First-principles data

low-density a-InGaZnO₄ (ρ = 5.53 g/cm³), Zn atom (bonded to 5 O; 3.89 Å from the defect) at an O vacancy (charge 0; the missing O was bonded to 2 In, 1 Ga and 1 Zn; nearest metals Zn at 1.5 Å, Ga at 1.6 Å, In at 2.3 Å, In at 2.6 Å and Zn at 3.8 Å) by DFT (r2SCAN) (remark: not checked against measurements; a learned potential made the glass; with the core hole its sign may differ) => initial-state zinc 1s core-electron binding energy minus its mean value in the film without defects -0.46 eV, initial-state contribution to the Zn 1s binding energy shift, referenced to the same atom with no defect present 0.00 eV
amorphous oxide with a metal composition of In:Ga:Zn = 1:4:1, Zn atom (bonded to 4 O; 3.57 Å from the defect) at an O vacancy holding one H (charge -1; as H on metal; the missing O was bonded to 1 In and 2 Ga; nearest metals Ga at 1.5 Å, In at 1.6 Å, Ga at 2.3 Å, Ga at 3.3 Å and Zn at 3.6 Å) by DFT (r2SCAN) (remark: not checked against measurements; a learned potential made the glass; metals trap two of the electrons, and in HSE06 such forms are almost never as stable as charge +1; without the cell's charged background, about 0.2 eV higher per unit of positive charge; with the core hole its sign may differ) => initial-state zinc 1s core-electron binding energy minus its mean value in the film without defects 0.37 eV, initial-state contribution to the Zn 1s binding energy shift, referenced to the same atom with no defect present -0.09 eV
non-crystalline In-Zn oxide of metal composition In:Zn = 1:2, Zn atom (neighbours O at 1.90, 1.91 and 1.92 Å; nearest metal Zn at 2.92 Å), sample 2, generated by quenching, no defect introduced by DFT (r2SCAN) (remark: not checked against measurements; a learned potential made the glass) => initial-state zinc 1s core-electron binding energy minus its mean value in the film without defects 0.76 eV
non-crystalline In-Zn oxide of metal composition In:Zn = 1:3, Zn atom (bonded to 4 O; 3.67 Å from the defect) at an O vacancy holding one H (charge +1; as H on metal; the missing O was bonded to 1 In and 3 Zn; nearest metals Zn at 1.7 Å, In at 2.1 Å, Zn at 2.2 Å, Zn at 2.5 Å and Zn at 3.1 Å) by DFT (r2SCAN) (remark: not checked against measurements; a learned potential made the glass; without the cell's charged background, about 0.2 eV higher per unit of positive charge; with the core hole its sign may differ) => initial-state zinc 1s core-electron binding energy minus its mean value in the film without defects -0.08 eV, initial-state contribution to the Zn 1s binding energy shift, referenced to the same atom with no defect present -0.09 eV
amorphous oxide with a metal composition of In:Ga:Zn = 5:1:6, Zn atom (bonded to 4 O; 2.89 Å from the defect) at interstitial H (charge -1; as a hydroxyl; nearest metals Zn at 2.4 Å, Zn at 2.5 Å, In at 2.7 Å, Zn at 2.9 Å and Zn at 3.3 Å) by DFT (r2SCAN) (remark: not checked against measurements; a learned potential made the glass; it may ionize in a larger cell; metals trap two of the electrons, and in HSE06 such forms are almost never as stable as charge +1; without the cell's charged background, about 0.2 eV higher per unit of positive charge; with the core hole its sign may differ) => initial-state zinc 1s core-electron binding energy minus its mean value in the film without defects -0.68 eV, initial-state contribution to the Zn 1s binding energy shift, referenced to the same atom with no defect present -0.14 eV
amorphous Ga-Zn oxide (Ga:Zn = 1:1), Zn atom (bonded to 4 O; 3.32 Å from the defect) at an O vacancy holding one H (charge -1; as H on metal; the missing O was bonded to 2 Ga and 1 Zn; nearest metals Ga at 1.9 Å, Zn at 1.9 Å, Ga at 2.4 Å, Zn at 3.2 Å and Ga at 3.3 Å) by DFT (r2SCAN) (remark: not checked against measurements; a learned potential made the glass; metals trap two of the electrons, and in HSE06 such forms are almost never as stable as charge +1; without the cell's charged background, about 0.2 eV higher per unit of positive charge; with the core hole its sign may differ) => initial-state zinc 1s core-electron binding energy minus its mean value in the film without defects -0.13 eV, initial-state contribution to the Zn 1s binding energy shift, referenced to the same atom with no defect present 0.05 eV
amorphous oxide with a metal composition of In:Ga:Zn = 3:1:2, Zn atom (bonded to 4 O; 3.32 Å from the defect) at interstitial H (charge +1; as a hydroxyl; nearest metals Zn at 2.5 Å, In at 2.7 Å, Ga at 2.8 Å, Ga at 3.0 Å and In at 3.1 Å) by DFT (r2SCAN) (remark: not checked against measurements; a learned potential made the glass; the structure isn't a minimum in HSE06; without the cell's charged background, about 0.2 eV higher per unit of positive charge; with the core hole its sign may differ) => initial-state zinc 1s core-electron binding energy minus its mean value in the film without defects 0.20 eV, initial-state contribution to the Zn 1s binding energy shift, referenced to the same atom with no defect present 0.29 eV
amorphous oxide with a metal composition of In:Ga:Zn = 10:1:1, Zn atom (bonded to 4 O; 3.53 Å from the defect) at interstitial H (charge -1; as H on metal; nearest metals In at 1.9 Å, In at 1.9 Å, In at 2.4 Å, Zn at 2.7 Å and In at 3.0 Å) by DFT (r2SCAN) (remark: not checked against measurements; a learned potential made the glass; usually not the lowest form at this charge; without the cell's charged background, about 0.2 eV higher per unit of positive charge; with the core hole its sign may differ) => initial-state zinc 1s core-electron binding energy minus its mean value in the film without defects -0.14 eV, initial-state contribution to the Zn 1s binding energy shift, referenced to the same atom with no defect present 0.03 eV
non-crystalline Ga-Zn oxide of metal composition Ga:Zn = 1:5, Zn atom (bonded to 4 O; 2.60 Å from the defect) at interstitial H (charge -1; as H on metal; nearest metals Zn at 1.6 Å, Zn at 1.8 Å, Zn at 2.6 Å, Ga at 2.9 Å and Zn at 3.2 Å) by DFT (r2SCAN) (remark: not checked against measurements; a learned potential made the glass; usually not the lowest form at this charge; without the cell's charged background, about 0.2 eV higher per unit of positive charge; with the core hole its sign may differ) => initial-state zinc 1s core-electron binding energy minus its mean value in the film without defects -0.76 eV, initial-state contribution to the Zn 1s binding energy shift, referenced to the same atom with no defect present -0.09 eV
amorphous oxide with a metal composition of In:Ga:Zn = 4:2:3, Zn atom (bonded to 4 O; 3.57 Å from the defect) at interstitial H (charge +1; as a hydroxyl; nearest metals Ga at 2.4 Å, Zn at 2.5 Å, In at 2.5 Å, Zn at 2.7 Å and In at 2.7 Å) by DFT (r2SCAN) (remark: not checked against measurements; a learned potential made the glass; without the cell's charged background, about 0.2 eV higher per unit of positive charge; with the core hole its sign may differ) => initial-state zinc 1s core-electron binding energy minus its mean value in the film without defects 0.19 eV, initial-state contribution to the Zn 1s binding energy shift, referenced to the same atom with no defect present 0.02 eV
amorphous oxide with a metal composition of In:Ga:Zn = 1:3:2, Zn atom (bonded to 4 O; 3.99 Å from the defect) at interstitial H (charge -1; as a hydroxyl; nearest metals Ga at 2.4 Å, Ga at 2.5 Å, Zn at 2.6 Å, Zn at 2.7 Å and In at 2.8 Å) by DFT (r2SCAN) (remark: not checked against measurements; a learned potential made the glass; metals trap two of the electrons, and in HSE06 such forms are almost never as stable as charge +1; without the cell's charged background, about 0.2 eV higher per unit of positive charge; with the core hole its sign may differ) => initial-state zinc 1s core-electron binding energy minus its mean value in the film without defects -0.14 eV, initial-state contribution to the Zn 1s binding energy shift, referenced to the same atom with no defect present -0.11 eV
amorphous oxide with a metal composition of In:Ga:Zn = 5:1:3, Zn atom (neighbours O at 1.88, 1.90 and 1.90 Å; nearest metal Zn at 2.90 Å; 2.54 Å from the defect) at an O vacancy (charge +2; the missing O was bonded to 2 In and 2 Zn; nearest metals In at 2.4 Å, Zn at 2.5 Å, Zn at 2.5 Å, In at 2.7 Å and Zn at 3.0 Å) by DFT (r2SCAN) (remark: not checked against measurements; a learned potential made the glass; without the cell's charged background, about 0.2 eV higher per unit of positive charge; with the core hole its sign may differ) => initial-state zinc 1s core-electron binding energy minus its mean value in the film without defects 0.88 eV, initial-state contribution to the Zn 1s binding energy shift, referenced to the same atom with no defect present 1.28 eV